| formula | case | functional | remark | result |
|---|---|---|---|---|
| surface dissociation step SiH2SiH2(ad) → 2 SiH2(ad) on CoSi2(110), Co/Si termination | - | harmonic transition-state theory on RPBE//rev-vdW-DF2 | the saddle has no imaginary mode on a rigid slab; the barrier may be far too high, as the path may not begin at the reactant's lowest pose | 200 °C forward rate constant, log10(k/s⁻¹) 3.3; 300 °C forward rate constant, log10(k/s⁻¹) 5.1; 400 °C forward rate constant, log10(k/s⁻¹) 6.4; log10 of the reverse rate coefficient in s⁻¹ per surface site at 300 °C, for unit coverages of the reacting species 8.2 |
| HfI2* → HfI* + I* on Hf/N-terminated HfN(100) | - | harmonic transition-state theory on rev-vdW-DF2 | this method missed its lab check on barriers; the saddle has no imaginary mode on a rigid slab | 200 °C forward rate constant, log10(k/s⁻¹) 3.5; 300 °C forward rate constant, log10(k/s⁻¹) 5.1; 400 °C forward rate constant, log10(k/s⁻¹) 6.2; log10 of the reverse rate coefficient in s⁻¹ per surface site at 300 °C, for unit coverages of the reacting species 11.1 |
| the reaction RhCl(CO)2* + Al* → Rh(CO)2* + AlCl* on Rh(100) | - | harmonic transition-state theory on rev-vdW-DF2 | this method missed its lab check on barriers | log10 of the forward rate constant in s⁻¹ at 200 °C, per site at unit coverages 10.8; log10 of the forward rate constant in s⁻¹ at 300 °C, per site at unit coverages 11.2; log10 of the forward rate constant in s⁻¹ at 400 °C, per site at unit coverages 11.4; log10 of the reverse rate coefficient in s⁻¹ per surface site at 300 °C, for unit coverages of the reacting species 5.6 |
| reaction Ir(hfac)(CO)2* → Ir(hfac)(CO)* + CO* on Ir(111) precovered with 7.4 Si per nm² | 1.61 nm² cell, hfac: hexafluoroacetylacetonate | harmonic transition-state theory on r2SCAN+rVV10//rev-vdW-DF2 | the same calculation in rev-vdW-DF2 missed its lab check on clean surfaces' barriers; the surface itself rearranges; the barrier may be too high, as the path starts above the reactants' lowest state; may be too fast, as any rise to the separated fragments isn't counted | 200 °C forward rate constant, log10(k/s⁻¹) -5.3; 300 °C forward rate constant, log10(k/s⁻¹) -1.9; 400 °C forward rate constant, log10(k/s⁻¹) 0.6 |
| CCHCHCHCHC* dissociation to CCHCHCHCC* + H* at the (111) surface of platinum | - | harmonic transition-state theory on optB88-vdW//rev-vdW-DF2 | the same calculation in rev-vdW-DF2 missed its lab check on barriers | 200 °C forward rate constant, log10(k/s⁻¹) 0.4; 300 °C forward rate constant, log10(k/s⁻¹) 2.6; 400 °C forward rate constant, log10(k/s⁻¹) 4.2; log10 of the reverse rate coefficient in s⁻¹ per surface site at 300 °C, for unit coverages of the reacting species 5.6 |
| CHCOH* → CHCO* + H* on Al/Ru-terminated RuAl(110) | - | harmonic transition-state theory on r2SCAN+rVV10//rev-vdW-DF2 | the same calculation in rev-vdW-DF2 missed its lab check on barriers; the slab's lower magnetic state isn't used | 200 °C forward rate constant, log10(k/s⁻¹) 4.5; 300 °C forward rate constant, log10(k/s⁻¹) 6.1; 400 °C forward rate constant, log10(k/s⁻¹) 7.2; log10 of the reverse rate coefficient in s⁻¹ per surface site at 300 °C, for unit coverages of the reacting species 0.5; log10 of the reactive sticking coefficient at 300 °C 0.0 |
| reaction MoBr4* + H* → MoBr3* + HBr* on Mo(110) precovered with 10.7 H per nm² | supercell area of 1.12 nm² | harmonic transition-state theory on optB88-vdW//rev-vdW-DF2 | the same calculation in rev-vdW-DF2 missed its lab check on clean surfaces' barriers; it may split as it lands; the barrier may be too high, as the path starts above the reactants' lowest state; no saddle, and the path may rise further; may be too fast, as any rise to the separated fragments isn't counted | log10 of the forward rate constant in s⁻¹ at 200 °C, per site at unit coverages -19.7; log10 of the forward rate constant in s⁻¹ at 300 °C, per site at unit coverages -13.7; log10 of the forward rate constant in s⁻¹ at 400 °C, per site at unit coverages -9.5 |
| reaction OH* → H* + O* on Si/Ti-terminated C54-TiSi2(131) (axes a < b < c) | - | harmonic transition-state theory on rev-vdW-DF2 | this method missed its lab check on barriers; the surface itself rearranges | 200 °C forward rate constant, log10(k/s⁻¹) 3.8; 300 °C forward rate constant, log10(k/s⁻¹) 5.1; 400 °C forward rate constant, log10(k/s⁻¹) 6.1; log10 of the reverse rate coefficient in s⁻¹ per surface site at 300 °C, for unit coverages of the reacting species 0.4 |
| CH3N(CH3)CH2CH2NCH3* → CH3N(CH3)CH2CHNCH3* + H* on the Al-terminated Ni2Al3(10-11) surface | - | harmonic transition-state theory on r2SCAN+rVV10//rev-vdW-DF2 | the same calculation in rev-vdW-DF2 missed its lab check on barriers | 200 °C forward rate constant, log10(k/s⁻¹) -0.5; 300 °C forward rate constant, log10(k/s⁻¹) 2.1; 400 °C forward rate constant, log10(k/s⁻¹) 3.8; log10 of the reverse rate coefficient in s⁻¹ per surface site at 300 °C, for unit coverages of the reacting species -1.8 |
| dissociation of adsorbed SiI2OCH3 into adsorbed CH3O and SiI2 on Si-terminated ZrSi2(021) (lattice parameters c < a < b) | - | harmonic transition-state theory on RPBE//rev-vdW-DF2 | a lower path, on which other bonds change too, may exist | 200 °C forward rate constant, log10(k/s⁻¹) 2.3; 300 °C forward rate constant, log10(k/s⁻¹) 4.1; 400 °C forward rate constant, log10(k/s⁻¹) 5.5; log10 of the reverse rate coefficient in s⁻¹ per surface site at 300 °C, for unit coverages of the reacting species 0.6 |
| reaction HCOOH* → HCO* + OH* on Ru(0001) precovered with 0.6 cymene per nm² | 1.59 nm² cell, cymene: p-cymene | harmonic transition-state theory on rev-vdW-DF2 | this method missed its lab check on clean surfaces' barriers | 200 °C forward rate constant, log10(k/s⁻¹) 9.5; 300 °C forward rate constant, log10(k/s⁻¹) 10.0; 400 °C forward rate constant, log10(k/s⁻¹) 10.3 |
| elementary step Al(CH3)3Cl* → Al(CH3)2Cl* + CH3* on the Al-terminated D0₂₃-ZrAl3(110) slab | - | harmonic transition-state theory on RPBE//rev-vdW-DF2 | - | 200 °C forward rate constant, log10(k/s⁻¹) 8.2; 300 °C forward rate constant, log10(k/s⁻¹) 9.0; 400 °C forward rate constant, log10(k/s⁻¹) 9.6; log10 of the reverse rate coefficient in s⁻¹ per surface site at 300 °C, for unit coverages of the reacting species 5.3 |
| CH2CCH2* → CH2CCH* + H* on the Al-terminated NiAl(100) surface | - | harmonic transition-state theory on rev-vdW-DF2 | this method missed its lab check on barriers | 200 °C forward rate constant, log10(k/s⁻¹) 3.6; 300 °C forward rate constant, log10(k/s⁻¹) 5.3; 400 °C forward rate constant, log10(k/s⁻¹) 6.5; log10 of the reverse rate coefficient in s⁻¹ per surface site at 300 °C, for unit coverages of the reacting species 2.7; log10 of the reactive sticking coefficient at 300 °C 0.0 |
| the reaction SiI3N(CH3)2* → SiI2N(CH3)2* + I* on Si/Ti-terminated Ti5Si3(0001) | - | harmonic transition-state theory on rev-vdW-DF2 | this method missed its lab check on barriers; the program warned about an electronic state; it probably has a faster way to split; the saddle is mainly another motion than the bond's breaking | 200 °C forward rate constant, log10(k/s⁻¹) 12.0; 300 °C forward rate constant, log10(k/s⁻¹) 12.1; 400 °C forward rate constant, log10(k/s⁻¹) 12.1; log10 of the reverse rate coefficient in s⁻¹ per surface site at 300 °C, for unit coverages of the reacting species -22.1; log10 of the reactive sticking coefficient at 300 °C 0.0 |
| I elimination from adsorbed TaI5 to adsorbed TaI4 on Si-terminated TaSi2(10-12) already carrying 6.5 I/nm² | supercell area of 1.53 nm² | harmonic transition-state theory on r2SCAN+rVV10//rev-vdW-DF2 | the same calculation in rev-vdW-DF2 missed its lab check on clean surfaces' barriers; the surface itself rearranges; an adsorbed state may be short-lived; it may split as it lands; the search may have missed a lower arrangement of the layer; the barrier may be too low, as DFT didn't follow the whole path; may be too fast, as any rise to the separated fragments isn't counted | 200 °C forward rate constant, log10(k/s⁻¹) -1.5; 300 °C forward rate constant, log10(k/s⁻¹) 1.1; 400 °C forward rate constant, log10(k/s⁻¹) 2.9 |
| elementary step SiH3N(CH3)2* → N(CH3)2* + SiH3* over the Si termination of Mo3Si(110) covered by an additional 8.9 Si atoms per nm² | supercell area of 1.35 nm² | harmonic transition-state theory on rev-vdW-DF2 | this method missed its lab check on clean surfaces' barriers; may be too fast, as any rise to the separated fragments isn't counted | 200 °C forward rate constant, log10(k/s⁻¹) 11.1; 300 °C forward rate constant, log10(k/s⁻¹) 11.4; 400 °C forward rate constant, log10(k/s⁻¹) 11.6; log10 of the reactive sticking coefficient at 300 °C -0.1 |
| reaction Mo(N(CH3)2)4(NH2)* + H* → Mo(N(CH3)2)3(NH2)* + HN(CH3)2* on Mo/N-terminated β-Mo2N(001) | - | harmonic transition-state theory on optB88-vdW//rev-vdW-DF2 | the same calculation in rev-vdW-DF2 missed its lab check on barriers | log10 of the forward rate constant in s⁻¹ at 200 °C, per site at unit coverages 1.1; log10 of the forward rate constant in s⁻¹ at 300 °C, per site at unit coverages 3.2; log10 of the forward rate constant in s⁻¹ at 400 °C, per site at unit coverages 4.7; log10 of the reverse rate coefficient in s⁻¹ per surface site at 300 °C, for unit coverages of the reacting species -5.2 |
| the reaction SiH4* → SiH3* + H* on Si-terminated NbSi2(10-12) precovered with 9.1 Cl per nm² | 1.53 nm² cell | harmonic transition-state theory on r2SCAN+rVV10//rev-vdW-DF2 | the same calculation in rev-vdW-DF2 missed its lab check on clean surfaces' barriers; the surface itself rearranges; an adsorbed state may be short-lived; the layer has a lower arrangement that the search missed; the layer rearranges into a higher form than its reference, and a lower one may exist; the search may have missed a lower arrangement of the layer; may include a further rebuilding of the surface; the barrier may be far too high, as the top wasn't joined to the reactant; no saddle, as the path falls straight to the products | 200 °C forward rate constant, log10(k/s⁻¹) 5.3; 300 °C forward rate constant, log10(k/s⁻¹) 6.1; 400 °C forward rate constant, log10(k/s⁻¹) 6.7 |
| the reaction HfCpCl3* + H* → HfCl3* + CpH* on Si-terminated HfSi(210) (axes b < c < a) | - | harmonic transition-state theory on optB88-vdW//rev-vdW-DF2 | the same calculation in rev-vdW-DF2 missed its lab check on barriers; only an estimate, as no saddle converged | log10 of the forward rate constant in s⁻¹ at 200 °C, per site at unit coverages -12.5; log10 of the forward rate constant in s⁻¹ at 300 °C, per site at unit coverages -8.1; log10 of the forward rate constant in s⁻¹ at 400 °C, per site at unit coverages -5.0; log10 of the reverse rate coefficient in s⁻¹ per surface site at 300 °C, for unit coverages of the reacting species -2.4 |
| the reaction SiHOC(CH3)(CHC(CH3)(O))* → SiOC(CH3)(CHC(CH3)(O))* + H* on Sc/Si-terminated ScSi(010) (axes c < a < b) | - | harmonic transition-state theory on rev-vdW-DF2 | this method missed its lab check on barriers; the barrier may be too low, as DFT didn't follow the whole path | 200 °C forward rate constant, log10(k/s⁻¹) 5.5; 300 °C forward rate constant, log10(k/s⁻¹) 6.9; 400 °C forward rate constant, log10(k/s⁻¹) 7.9; log10 of the reverse rate coefficient in s⁻¹ per surface site at 300 °C, for unit coverages of the reacting species 6.6 |
| reaction Ru(C6H6)* → Ru(cyclo[CCHCHCHCHCH])* + H* on Ru/Si-terminated CsCl-type RuSi(110) precovered with 14.4 Si per nm² | supercell area of 0.97 nm² | harmonic transition-state theory on RPBE//rev-vdW-DF2 | the surface itself rearranges; the barrier may be too low, as DFT didn't follow the whole path | 200 °C forward rate constant, log10(k/s⁻¹) -6.6; 300 °C forward rate constant, log10(k/s⁻¹) -3.1; 400 °C forward rate constant, log10(k/s⁻¹) -0.6; log10 of the reverse rate coefficient in s⁻¹ per surface site at 300 °C, for unit coverages of the reacting species 1.4 |
| reaction AlH(CH3)2I(a) + Cu(a) → AlH(CH3)I(a) + Cu(CH3)(a) on Al/Cu-terminated (001) η2-CuAl (axis setting b < c < a) | - | harmonic transition-state theory on optB88-vdW//rev-vdW-DF2 | the same calculation in rev-vdW-DF2 missed its lab check on barriers | log10 of the forward rate constant in s⁻¹ at 200 °C, per site at unit coverages 3.3; log10 of the forward rate constant in s⁻¹ at 300 °C, per site at unit coverages 4.8; log10 of the forward rate constant in s⁻¹ at 400 °C, per site at unit coverages 5.9; log10 of the reverse rate coefficient in s⁻¹ per surface site at 300 °C, for unit coverages of the reacting species 1.9 |
| Cl elimination from adsorbed SiCl4 to adsorbed SiCl3 on Si-terminated RhSi(011) (MnP-type, lattice axes b < a < c) carrying 10.1 F/nm² | supercell area of 1.58 nm² | harmonic transition-state theory on rev-vdW-DF2 | this method missed its lab check on clean surfaces' barriers; the surface itself rearranges; the layer rearranges into a lower form than its reference; the layer has a lower arrangement that the search missed; the saddle has no imaginary mode on a rigid slab; counts from the reactant's rearranged layer; the top may be too high, as its layer is in a higher form than the reactant's; may include a further rebuilding of the surface; the saddle is mainly another motion than the bond's breaking; may be too fast, as any rise to the separated fragments isn't counted | 200 °C forward rate constant, log10(k/s⁻¹) -10.7; 300 °C forward rate constant, log10(k/s⁻¹) -6.7; 400 °C forward rate constant, log10(k/s⁻¹) -3.9 |
| MoO2Br2* + H* → MoO2Br* + HBr* on Si-terminated Mo5Si3(110) | - | harmonic transition-state theory on RPBE//rev-vdW-DF2 | a much lower path may exist | log10 of the forward rate constant in s⁻¹ at 200 °C, per site at unit coverages -0.2; log10 of the forward rate constant in s⁻¹ at 300 °C, per site at unit coverages 2.4; log10 of the forward rate constant in s⁻¹ at 400 °C, per site at unit coverages 4.3; log10 of the reverse rate coefficient in s⁻¹ per surface site at 300 °C, for unit coverages of the reacting species 9.0 |